Simulation summary

Tl2SiF6 (Fm-3m, #225) was studied in r2SCAN+rVV10, where its B0 equals 30 GPa.

CuInSnSe4 (I-4) was studied in r2SCAN+rVV10, where its formation energy equals -0.48 eV atom⁻¹.

Within r2SCAN, of the electrons alone, at long wavelengths, cotunnite-type SnCl2 (Pnma) is found to have a birefringence Δn of 0.202 and a refractive index of 2.175.

Within r2SCAN, averaged at 300 K, corundum-type Co2O3 is found to have an average effective mass of holes of 5.58 m_e.

Si4O7S (P1, #1) was studied in r2SCAN+rVV10, where its formation energy equals -2.71 eV atom⁻¹.

Within r2SCAN+rVV10, Rb3AuPb4H2 (Cm) is found to have a formation energy of -0.24 eV atom⁻¹.

Within r²SCAN, ordered AcHgIn0.5Ga2.5 (P-4m2, #115) is found to have a signed distance to the hull of all other phases (positive above) of 8 meV/atom and a DOS(EF) of 0.15 per eV per atom.

Ag3Al (Fm-3m, #225) was studied in r²SCAN, where its formation energy equals -0.01 eV atom⁻¹.

Within r²SCAN, BaP2O6 (P1) is found to have a clamped-ion permittivity ε∞ computed with the r2SCAN functional of 2.52.

SrZnBi2 (I4/mmm, #139) was studied in r²SCAN, where its magnetic moment equals 0.00 μB per atom.

RbClF2 (R-3m, #166) was studied in r²SCAN, where its formation energy equals -1.81 eV atom⁻¹.

CaIBr (Pnma, #62) was studied in r2SCAN+rVV10, where its density ρ equals 3.64 g/cc and its cohesive energy per atom equals 3.77 eV atom⁻¹.

Within PBEsol, from the optical spectrum, Y3Al (Pm-3m, #221) (wavelength: 633, thickness: 10) is found to have a free-carrier plasma frequency ωp of 3.71 eV.

LiCd2Ga (Fm-3m, #225) was studied in r²SCAN, where its magnetic moment equals 0.00 μB per atom.

Within r2SCAN+rVV10, KSbTe (P4/nmm, #129) is found to have a density ρ of 4.32 g/cc, a cohesive energy per atom of 2.49 eV atom⁻¹ and a DOS(EF) of 0.409 per eV per atom.

Within HSE, SrZn2O3 (Cmc2_1, #36) is found to have a mean atomic volume of 14.3 Å3/atom.